tetragonal CoNiSi<sub>4</sub> (P4/mmm, no. 123), manganese replacing nickel, site fraction 1/4; PBE; ΔE<sub>sub</sub> 0.9 eV
orthorhombic PdS<sub>2</sub> (Pbca, no. 61), gold replacing palladium, site fraction 1/8; PBE+D3(BJ); ΔE<sub>sub</sub> 1.2 eV
tetragonal ordered Sn<sub>0.125</sub>Si<sub>0.875</sub> (P-4m2, no. 115), phosphorus replacing silicon (site 3 of 4), site fraction 1/28; WC (remark: doubtful: it includes the strain energy of another functional's geometry); ΔE<sub>sub</sub> 0.1 eV
C15 CaPt<sub>2</sub>, indium replacing platinum, site fraction 1/16; r2SCAN; ΔE<sub>sub</sub> 0.5 eV